DFT (PBEsol) run on CaTaNbCo3 in I4/mmm finished: lowest zone-center optical phonon frequency (negative if imaginary) = 66.77 1/cm